First-principles data

[DFT (LDA)] ThCa2S4 (Cmmm, no. 65), uniaxial strain ∥ [001]: -1.5%: volume = 25.5 Å³/atom
[PET-MAD-S 1.6 (machine-learned potential)] CaBrF (F-43m, no. 216) (remark: doubtful: the cell and its end members may not have kept one structure): energy of mixing from CaF2 and CaBr2 in the Fm-3m structure = 325.4 meV/atom